PBE+U predicts that Li3Mn6O13 (space group C2/m) has a formation energy of -1.8 eV/atom.
optB88-vdW predicts that MnIrB2P2 (space group P1) (remark: doubtful: it includes the strain energy of another functional's geometry) has a formation energy of 0.0 eV/atom.
MACE-MPA-0 (machine-learned potential) predicts that Ti4CN3 (space group Cmmm) has a formation energy of -1.6 eV/atom.
MACE-MPA-0 (machine-learned potential) gives Ta2AlN3 (space group P-6) a formation energy of -0.9 eV/atom.
Experimentally, SiC (F-43m) has a formation enthalpy of -65.3 kJ/mol (cubic, beta, 298.15 K). r2SCAN+D3(BJ) predicts that beta-SiC has a formation energy of -0.4 eV/atom.
MS2 gives ordered AgAl0.5Ga0.5Te2 (space group I-4) a formation energy of -0.3 eV/atom.
PET-OMat-S (machine-learned potential) predicts that CuWSe4 (space group P2/m) (remark: doubtful: it includes the strain energy of another functional's geometry) has a formation energy of -0.1 eV/atom.
rSCAN predicts that Ta3Si5C8 (space group P-4) has a formation energy of 0.0 eV/atom.